compound  symmetry  case  theory  result
monoclinic PbSnTeSe  Cm, monoclinic  -  r2SCAN+rVV10  density 7.148 g/cm^3; mean NN distance 2.840 angstrom; unit-cell parameter a 15.21 angstrom; b 4.373 angstrom; lattice parameter c 9.314 angstrom; β (conventional cell) 127.0 degrees
rhombohedral Ti2Pd3Pt3  R-3m, rhombohedral  1 + 1 superlattice  r2SCAN  density 13.89 g/cm^3; mean NN distance 2.763 angstrom; unit-cell parameter a 5.527 angstrom; lattice parameter c 13.56 angstrom; mean nearest-neighbour (NN) distance of platinum for a coordination number of 12 2.765 angstrom; mean nearest-neighbour (NN) distance of palladium for a coordination number of 12 2.765 angstrom
NiPtCu6  I4mm  1 + 1 superlattice  r2SCAN  density 11.11 g/cm^3; mean NN distance 2.514 angstrom; unit-cell parameter a 3.671 angstrom; lattice parameter c 14.09 angstrom; mean nearest-neighbour (NN) distance of platinum for a coordination number of 12 2.599 angstrom; mean nearest-neighbour (NN) distance of nickel for a coordination number of 12 2.524 angstrom
tetragonal LiHg2InSe2S2  P-4, tetragonal  2 + 2 superlattice  r2SCAN  density 5.951 g/cm^3; mean NN distance 2.509 angstrom; unit-cell parameter a 5.914 angstrom; lattice parameter c 11.89 angstrom; mean nearest-neighbour (NN) distance of selenium for a coordination number of 4 2.612 angstrom; mean nearest-neighbour (NN) distance of sulfur for a coordination number of 4 2.523 angstrom